r2SCAN on r2SCAN+rVV10 geometries predicts that a surface Rh atom (bonded to 9 Rh, and to C of the adsorbate; 0.1 Å above the adsorbate-free surface's top heavy atom) beside intact adsorbed Ru(EtCp)2 on bare Rh(111) (coverage 1.01 per nm²) (remark: partly dissociated, with a bond stretched by over 18%) has a ground-state partial charge on Rh from Bader analysis of 0.07 e and a Bader charge on core-ionised Rh, counting the hole's positive charge of -0.06 e.